r2SCAN+rVV10 with HSE06 band edges gives P63/mmc Tm(10-11) on P-31m Li2ZrF6(10-10) (remark: this method failed a lab check: a barrier's change between two metals on one substrate; 4f levels left out) an n-type barrier height of 0.853 eV and a p-type barrier height of 8.13 eV.